{"compound": "Ga₂SrO₄", "space_group": "P6₃22, no. 182", "method": "r2SCAN meta-GGA", "D_calc [g cm⁻³]": 4.61, "energy above the convex hull of competing phases [meV atom⁻¹]": 90, "cohesive energy E_c [eV atom⁻¹]": 5.06}
{"compound": "BaTa2O3(AsO4)2", "space_group": "R-3c", "method": "DFT (PBEsol)", "D_calc [g cm⁻³]": 5.86}
{"compound": "MgSnCl6", "space_group": "R-3", "method": "r2SCAN+rVV10", "D_calc [g cm⁻³]": 3.19, "cohesive energy E_c [eV atom⁻¹]": 3.19}
{"compound": "ordered Mg₀.₅Hg₀.₅O", "space_group": "R3̄m, no. 166", "method": "r2SCAN+rVV10", "D_calc [g cm⁻³]": 8.12, "energy above the convex hull of competing phases [meV atom⁻¹]": 1, "cohesive energy E_c [eV atom⁻¹]": 3.80}
{"compound": "Rh₃TeS", "space_group": "P4mm, no. 99", "method": "r2SCAN meta-GGA", "D_calc [g cm⁻³]": 9.04, "energy above the convex hull of competing phases [meV atom⁻¹]": 37, "cohesive energy E_c [eV atom⁻¹]": 4.67, "density of states at the Fermi level [per eV per atom]": 0.52}
{"compound": "LuGeSbO₆", "space_group": "P312, no. 149", "method": "r2SCAN meta-GGA", "D_calc [g cm⁻³]": 7.28, "energy above the convex hull of competing phases [meV atom⁻¹]": -4, "cohesive energy E_c [eV atom⁻¹]": 5.43}
{"compound": "CuV₄Ge₃", "space_group": "I4/mcm, no. 140", "method": "DFT-LDA", "D_calc [g cm⁻³]": 7.83, "density of states at the Fermi level [per eV per atom]": 0.60}
{"compound": "AlGaCu", "space_group": "R3̄m, no. 166", "method": "r2SCAN meta-GGA", "D_calc [g cm⁻³]": 5.66, "energy above the convex hull of competing phases [meV atom⁻¹]": 4, "cohesive energy E_c [eV atom⁻¹]": 3.60, "density of states at the Fermi level [per eV per atom]": 0.27}
{"compound": "NaTh4Ni4", "space_group": "Pmmn", "system": "no spin", "method": "r2SCAN+rVV10", "D_calc [g cm⁻³]": 9.61, "cohesive energy E_c [eV atom⁻¹]": 5.45, "density of states at the Fermi level [per eV per atom]": 0.802}
{"compound": "BeZnS₂", "space_group": "P3m1, no. 156", "method": "r2SCAN meta-GGA", "D_calc [g cm⁻³]": 3.38, "energy above the convex hull of competing phases [meV atom⁻¹]": 54, "cohesive energy E_c [eV atom⁻¹]": 3.84}
{"compound": "LuN", "space_group": "Fm3̄m, no. 225", "method": "r2SCAN meta-GGA", "D_calc [g cm⁻³]": 11.81, "cohesive energy E_c [eV atom⁻¹]": 6.63, "measured": "density = 11.592 g/cm³ (X-ray)"}
{"compound": "W₂ThO₈", "space_group": "I4/m, no. 87", "method": "rev-vdW-DF2", "D_calc [g cm⁻³]": 5.68, "energy above the convex hull of competing phases [meV atom⁻¹]": 44}
{"compound": "SnCu₂BaSe₄", "space_group": "Ama2, no. 40", "method": "r2SCAN meta-GGA", "D_calc [g cm⁻³]": 5.44, "energy above the convex hull of competing phases [meV atom⁻¹]": -1, "cohesive energy E_c [eV atom⁻¹]": 3.77, "measured": "density = 5.555 g/cm³ (orthorhombic, calculated from X-ray cell)"}
{"compound": "Sn₂LaO₃I", "space_group": "Pmma, no. 51", "method": "r2SCAN+rVV10", "D_calc [g cm⁻³]": 6.37, "energy above the convex hull of competing phases [meV atom⁻¹]": 89, "cohesive energy E_c [eV atom⁻¹]": 5.10}
{"compound": "ZrSiTe", "space_group": "P4/nmm, no. 129", "method": "DFT (PBE)", "D_calc [g cm⁻³]": 5.86, "energy above the convex hull of competing phases [meV atom⁻¹]": -37, "cohesive energy E_c [eV atom⁻¹]": 5.21, "density of states at the Fermi level [per eV per atom]": 0.25, "measured": "density = 6.309 g/cm³ (tetragonal, X-ray density from lattice parameters)"}
{"compound": "ordered In₀.₅Al₀.₅Cl₂", "space_group": "I4₁/a, no. 88", "method": "r2SCAN+rVV10", "D_calc [g cm⁻³]": 2.78, "energy above the convex hull of competing phases [meV atom⁻¹]": 13, "cohesive energy E_c [eV atom⁻¹]": 3.54}